First-principles data

## tetragonal intermetallic La$_2$AuAgAl$_6$ (P4mm, #99), +2% uniaxial deformation along [010]
PBEsol results
mean density of states in a window of roughly ±0.2 eV centred on E$_F$: 0.267 states/eV per atom
strain energy: 2.795 meV per atom
σ$_{uniaxial}$ (tensile > 0): 2.227 GPa

## cubic indium telluride InTe (F$\bar{4}$3m, #216)
PBEsol results
volumetric mass density: 4.852 g/cc
average nearest-neighbor distance: 2.998 angstrom
cell length a: 6.924 angstrom
minimum nearest-neighbour distance for In: 2.998 angstrom
measured: InTe (tetragonal, I4/mcm): density 6.29 g/cm³

## monoclinic tin molybdenum oxide SnMoO$_5$ (P2$_1$/m, #11)
rev-vdW-DF2 results
E$_f$: -1.88 eV/atom

## tetragonal WSiAs (P4/nmm, #129), using the TaSiAs cell parameters
PBE results
mean density of states in a window of roughly ±0.2 eV centred on E$_F$: 0.524 states/eV per atom

## TiSi2GeO8 (P-1), at 16 GPa
PBEsol results
remark: doubtful
m$_e$*: 2.04 m_e

## rhombohedral Ga$_2$NP (R$\bar{3}$m, #166)
PET-OMAD-S (machine-learned potential) results
volume: 12.8 Å³/atom

## tetragonal indium gallium phosphide In$_3$Ga$_2$P$_5$ (I$\bar{4}$m2, #119), +2.4% uniaxial deformation along [100]
PBE results
c: 28.67 angstrom
volumetric mass density: 4.346 g/cc
average nearest-neighbor distance: 2.494 angstrom
minimum first-shell distance around P: 2.424 angstrom
maximum first-shell bond length around phosphorus: 2.576 angstrom
average transverse strain: -0.591 %

## tetragonal intermetallic WCu (P4/nmm, #129)
LDA results
mean density of states in a window of roughly ±0.2 eV centred on E$_F$: 0.538 states/eV per atom
average band velocity magnitude at E$_F$: 4.285 10⁵ m/s

## GaAlPAs (R3m)
PBEsol results
volume: 21.5 Å³/atom

## CuZr (Cm), -2.4% biaxial strain in the (100) plane
EAM (force field) results
remark: doubtful: it relaxed to a cell whose proportions differ from the given one's by over 8%
strain energy: 9.111 meV per atom
avg. in-plane stress (+ = tension): -3.126 GPa

## ferroelectric TaLiO$_3$, -0.5% uniaxial deformation along [11$\bar{2}$0]
LDA results
remark: doubtful
directionally averaged hole effective mass (harmonic mean): 2.190 m_e

## cubic Cs$_2$IBr (Fm$\bar{3}$m, #225)
GW (G0W0@PBE) results
calculated electronic band gap: 6.21 eV